Calculated properties

Crystal & Symmetry & System & Theory & Remark & Calculated band gap [eV] & experimental value \\
\hline
BiAgSF2(100) surface & Cmcm, No. 63 & 7.6 Å thick & HISS+SOC & - & 3.9 & - \\
ZrTeS4 & P2/m & sheet, 4 layers & r2SCAN+rVV10 & - & 1.2 & - \\
Cu3Sn & - & (111) film, about 9 Å thick, with Pt for the outermost Sn & TM & - & 0.0 & - \\
AlGa2Ag3Se6 & I-4, No. 82 & - & HSE06 hybrid DFT & - & 1.7 & - \\
PbZn2AgBa & Imm2, No. 44 & - & DFT (PBEsol) & - & 0.0 & - \\
ScYCSe(11-20) surface & R3m, No. 160 & 5.4 Å thick & r2SCAN+rVV10 & - & 0.8 & - \\
SnS2 & R-3m & sheet, 2 layers & HSE06+D3 & - & 2.4 & SnS2 (P-3m1): band gap = 2.27 eV (monolayer) \\
NiMoTiHf(110) surface & F-43m, No. 216 & 6.6 Å thick & HISS & - & 0.0 & - \\
FeGa2Al6 & - & (10-10) film, about 12 Å thick (on the ordered crystal's own axes), with Zr for the outermost Al & PBEsol+DMFT & - & 0.0 & - \\
AlTiN(100) surface & I-4m2, No. 119 & 4.2 Å thick & HSE06 hybrid DFT & - & 0.0 & - \\
SnGa5La3O14 & P321, No. 150 & - & evGW0@r2SCAN & - & 5.7 & band gap = 4.6 eV (langasite family) \\
Hg4Cd2Se3S3 & P1, No. 1 & - & B1WC & - & 0.6 & - \\
AlTa3 & Cmcm, No. 63 & - & optB88-vdW & - & 0.0 & AlTa3 (phase not stated): band gap = 0 eV (metallic, no gap) \\
GaPd2Ba & R-3m, No. 166 & - & HSE06 hybrid DFT & - & 0.0 & - \\
Mo2WO6(001) surface & P4_2/mnm, No. 136 & 4.0 Å thick & PBEsol+DMFT & - & 0.0 & - \\
Co2Zr2Sc3(001) surface & C2/m, No. 12 & 14.9 Å thick & HSE06 hybrid DFT & - & 0.0 & - \\
GaMg8 & I4/mmm, No. 139 & - & WC & - & 0.0 & - \\
AlIrMo & - & (001) slab, thickness ≈ 11 Å, indexed as {10-10} in the underlying hexagonal cell, Ru substituted for the outermost Al & HSE06 hybrid DFT & - & 0.0 & - \\
NbZrHfS6 & P312, No. 149 & ultrathin sheet, 1 ML & HSE06+D3(BJ) & - & 0.0 & - \\
Pb5Se2Te3 & Immm & (100) surface, 8.9 Å film & HSE06 hybrid DFT & doubtful: the cells may differ in a second way, such as a distortion that only some of them made, so their differences needn't come from the stated change & 1.3 & - \\
ZnPtIrZr(100) surface & I-4m2, No. 119 & 8.2 Å thick & MGGAC & - & 0.0 & - \\
MgSn4ZnO6 & Cm & sheet, 2 layers & HISS & - & 2.3 & - \\
FeMnYSi2(100) surface & I-4m2, No. 119 & 5.8 Å thick & DFT (PBEsol) & - & 0.0 & - \\
RbGeVCl6(11-20) surface & P312, No. 149 & 13.0 Å thick & HSE06 hybrid DFT & - & 2.0 & - \\